Simulation summary

According to PBEsol, MgTiF6 in R-3 has an atomic volume of 14.3 Å³/atom.
At the TM level, Fe2AgS4 in Fd-3m (remark: not the ground state) shows a DOS within ~0.4 eV of EF of 0.716 states/eV per atom, a spin polarization P close to the Fermi level of -67.18 % and a largest atomic spin magnetic moment of 1.424 μ_B.